DFT results

LaTi2Ir2 (space group No. 139), neutral v_Ir, 25-atom cell, chemical potentials of the pure elements | PET-OMat-S (machine-learned potential) | E_form: 3.8 eV
Cs2KVCl6 (space group No. 225), Cr_V, 1/4 substitution | PBEsol+DMFT | maximum dynamically screened moment of a d shell in the paramagnetic state: 3.016 μ_B | maximum short-time (τ = 0) d-shell moment: 3.167 μ_B
BaPtZn (space group No. 187), (11-20)-oriented surface, 4.4 Å thick | hybrid DFT (HSE06) (remark: doubtful: it includes the strain energy of another functional's geometry) | surface energy per unit area: 0.6 J/m²
La2Pd4P3 (space group C2), neutral P-on-Pd antisite (4-fold site), 36-atom cell, from the pure elements | hybrid DFT (HSE06) (remark: doubtful: it includes the strain energy of another functional's geometry) | E_form: 2.6 eV
RaSnF6 (space group No. 148), (11-20)-oriented surface, 3.8 Å thick | DFT (r2SCAN) (remark: doubtful: it includes the strain energy of another functional's geometry) | surface energy per unit area: 0.3 J/m²
Ca2NbN3 (space group No. 36), C_N (5-fold site), 16.7% C substitution | r2SCANh | calculated largest energy gap near the Fermi level: 1.470 eV | calculated E_gap (HOMO-LUMO): 1.293 eV | total spin magnetic moment of the cell: 1 μ_B | largest local spin magnetic moment μ_spin: 0.487 μ_B
Ra2LaMoO6 (space group No. 139), N_O, 1/18 substitution | DFT (r2SCAN) | DOS within ~0.4 eV of EF: 0.330 states/eV per atom
CoRu3Ag6Cu6 (space group No. 6) | DFT (r2SCAN) (remark: doubtful) | volume per atom: 14 A^3/atom
Cs3Rb2AuBi2 (space group No. 166), neutral v_Cs (next to 6 Bi, 2 Cs and 6 Rb), periodic cell with 32 atoms | WC (remark: doubtful: the moment doesn't fit the electron count, so bands are partly filled on this k-mesh) | total spin magnetic moment of the cell: 0.787 μ_B | largest local spin magnetic moment μ_spin: 0.106 μ_B
Pd6Sn2P (space group No. 157), Al_Sn, 1/12 substitution | DFT (r2SCAN) | lattice parameter a: 6.935 angstrom | lattice constant c: 3.446 angstrom | doped-site bond distance d_avg, averaged over the 9 nearest neighbours: 2.633 angstrom | atomic volume change ΔΩ/Ω0: -0.861 %
lead hafnium oxide (PbHfO3) (space group No. 148) | DFT (r2SCAN) | lattice parameter a: 5.498 angstrom | lattice constant c: 19.96 angstrom | calculated density: 8.267 g cm⁻³ | average nearest-neighbor distance: 2.120 angstrom | closest atom–atom distance: 2.082 angstrom
In2HgTe2 (space group No. 2) | DFT (r2SCAN) | DOS within ~0.4 eV of EF: 0.342 states/eV per atom
CsHg2TlSe4 (space group No. 23) | PET-MAD-S 1.6+D3(BJ) (machine-learned potential) | largest normal-mode wavenumber at the simulation cell's Brillouin-zone center: 242.1 cm-1
chalcopyrite silver gallium disulfide (space group No. 122) | hybrid DFT (HSE06) | calculated largest energy gap near the Fermi level: 2.230 eV | calculated E_gap (HOMO-LUMO): 2.230 eV [experiment: band gap 2.73 eV (chalcopyrite, 300 K)]
BaMn2Ge2 (space group No. 139), (101)-oriented surface, 7.7 Å thick | SevenNet-0 (machine-learned potential) | surface energy per unit area: 0.5 J/m²
La2OS2 (space group No. 36), (010)-oriented surface, 22.9 Å thick | PBEsol+D3 | IP: 4.4 eV